Computed values

tetragonal Al2PBi (I-42d) | PET-OMAD-S (machine-learned potential) (remark: without LO-TO splitting) | ω_max(Γ): 413 cm-1
RbKCdS2 (I-4m2) | PBEsol (remark: without LO-TO splitting) | ω_max(Γ): 307 cm-1
Sb2S2Se (R-3m) | LDA (remark: without LO-TO splitting) | ω_max(Γ): 271 cm-1
cubic Zr6PdIn (Pm-3) | HSE06 (remark: without LO-TO splitting) | ω_max(Γ): 243 cm-1
Ba2CrO4 (I4/mmm) | PBEsol (remark: without LO-TO splitting) | ω_max(Γ): 481 cm-1
tetragonal TaNi6Sn (P4/mmm) | MACE-MPA-0 (machine-learned potential) (remark: without LO-TO splitting) | ω_max(Γ): 246 cm-1
hexagonal ZrNiP (P-6m2) | PBEsol (remark: without LO-TO splitting) | ω_max(Γ): 442 cm-1
hexagonal HfCuGe (P63/mmc) | HSE06 (remark: without LO-TO splitting) | ω_max(Γ): 275 cm-1
monoclinic Ti2Ni3 (C2/m), in the Ti2Au3 lattice | MACE-MPA-0 (machine-learned potential) (remark: without LO-TO splitting) | ω_max(Γ): 145 cm-1
D019 Fe3Sn (P63/mmc), -1% [1-100] uniaxial strain | PBEsol (remark: without LO-TO splitting) | ω_max(Γ): 279 cm-1
orthorhombic GaAlB2As4 (Amm2) | r2SCAN (remark: without LO-TO splitting) | ω_max(Γ): 613 cm-1
KMgCuS2 (P2/c), at 4.5 GPa | HSE06 (remark: without LO-TO splitting) | ω_max(Γ): 432 cm-1